compound  space group  case  functional  remark  net magnetic moment μ [Bohr magnetons per atom]
Rb2MoWBr12 (rubidium molybdenum tungsten bromide)  #166  -  BEEF-vdW  -  0.12
orthorhombic perovskite lanthanum vanadite (100) surface  -  5.5 Å thick film  EV93  not the ground state  0.40
CeIrGe3 (cerium iridium germanide)  #107  (100) surface, 4.4 Å thick film  v2-sregTM  -  0.17
intermetallic Co3Ga2 (110) surface  #123  5.9 Å thick film  HSE03  doubtful: the cells may be in different spin or electronic states, so their differences needn't come from the stated change  1.01